First-principles data

Within r2SCAN-D4/SMD//B3LYP-D4, the aqueous-phase reaction between H2O and SiH2(OH)(SnH3) forming SiH2(OH)2 and SnH4 (1 molar in pure water, molecules treated as undissociated, explicit solvent omitted) (remark: checked against only a few measurements) is found to have a Gibbs free energy change for the reaction at 25 °C of -92.4 kJ mol⁻¹.

A Cl atom (bonded to Al; one of 3 alike) of intact adsorbed AlCl3 on Si(100)-(2×1), with one NH2 and one H on each dimer, and every NH2 on the same side of the row (coverage 0.85 per nm²) was studied in r2SCAN ΔSCF on r2SCAN+rVV10 geometries (remark: not checked against measurements), where its ΔEB(Cl 2p3/2) relative to Al-bonded Cl in AlCl3 gas equals -3.05 eV, its Cl 2p3/2 binding-energy shift excluding final-state relaxation, relative to Cl bound to Al in gaseous AlCl3 equals -1.62 eV and its Cl 2p3/2 BE shift due to final-state effects, referenced to Cl bound to Al in AlCl3 vapor equals -1.43 eV.

gaseous IrF⁻ (anion of: iridium monofluoride) was studied in ωB97M-V//ωB97X-D3(BJ), where its spin degeneracy of the electronic ground state equals 4.

One impact of a neutral 15 eV He atom on W(100) without adsorbates (incident along the normal, on a line that passes 1.45 Å from W at the top and 1.70 Å from W at the top, slab at 0 K) was studied in r2SCAN molecular dynamics (remark: one trajectory, not a mean), where its maximum depth reached by the incident He (zero at the highest slab atom, positive into the slab) equals 0.54 Å, its closest approach d_min of the incident particle to any W atom equals 1.20 Å and its maximum E_recoil over all W atoms of the slab equals 1.18 eV.

gaseous GaH2(OtBu) (name: (tert-butoxo)dihydridogallium) was studied in r2SCAN-D4//ωB97X-D3(BJ) (remark: not checked against measurements), where its AIE equals 8.72 eV, its adiabatic electron affinity equals 0.38 eV and its VDE of the anion equals 1.25 eV.

Within PBE0-D3(BJ)//ωB97X-D3(BJ), the gas-phase dissociative ionization e⁻ + CHF2CF2CH2F → CHF2CFCH2F + F⁺ + 2 e⁻ (parent molecule: 1,1,2,2,3-pentafluoropropane) is found to have a reaction threshold energy from thermochemistry at 0 K of 22.27 eV.

Within PBE0-D3(BJ)//ωB97X-D3(BJ), an intermediate of the gas-phase ligand exchange Ru(Me-amd)2(CO)2 + Al(CH3)3 → Ru(Me-amd)(CH3)(CO)2 + Al(Me-amd)(CH3)2 (singlet, with both the old and the new bonds; Me-amd: N,N'-dimethylacetamidinate) (remark: not checked against measurements) is found to have a H_rel (298 K, separated reactants as zero) of -81.7 kJ mol⁻¹.

Substitutional Re solute on the Cu site at a coherent (111) twin boundary in Cu (Fm-3m, #225) was studied in RPBE on r2SCAN geometries (remark: not checked against measurements), where its E_seg at the site nearest the fault plane, negative for binding equals 0.063 eV and its segregation energy at the lowest-energy site near the fault (negative = bound) equals -0.009 eV.

the gas-phase reaction Ag(iPr-amd) + H2O → Ag(OH) + HiPr-amd (iPr-amd: N,N'-diisopropylacetamidinato) was studied in r2SCAN-D4//PBE0-D3(BJ) (remark: not checked against measurements), where its heat of reaction at 298 K (ΔH, negative if exothermic) equals 54.1 kJ mol⁻¹.

An In atom (bonded to 5 O; 3.75 Å from the defect) at an O vacancy (charge 0; the missing O was bonded to 2 In and 1 Ga; nearest metals Ga at 1.7 Å, In at 1.9 Å, In at 2.7 Å, In at 3.5 Å and In at 3.6 Å) in InGaZnO4 in the amorphous phase was studied in HSE06 on r2SCAN geometries (remark: such values missed their lab check, which had only other elements; a learned potential made the glass), where its C_Q (e²qQ/h) of ¹¹⁵In equals -184 MHz.

The reaction In(dmae)* + Hdmae(g) → In(dmae)2* + H* (on O) (dmae = 2-dimethylaminoethoxide) at a top In atom (originally bonded to 5 O) on bare bixbyite In2O3(111) (1.78 nm² cell) was studied in RPBE//r2SCAN+rVV10 (remark: not checked against measurements; a state may be metastable), where its ΔE of ligand uptake equals 0.55 eV.

Within r2SCAN meta-GGA, an In atom (bonded to 6 O; 3.98 Å from the defect) at interstitial H (charge -1; as H on metal; nearest metals In at 1.9 Å, In at 1.9 Å, In at 2.4 Å, Zn at 2.7 Å and In at 3.0 Å) in amorphous In-Ga-Zn oxide (In:Ga:Zn = 10:1:1) (remark: not checked against measurements; a learned potential made the glass; usually not the lowest form at this charge; without the cell's charged background, about 0.2 eV higher per unit of positive charge; with the core hole its sign may differ) is found to have an initial-state chemical shift of the In 1s binding energy from its mean in the defect-free film of -0.19 eV and an initial-state ΔBE(In 1s) vs. the same atom without the defect of 0.03 eV.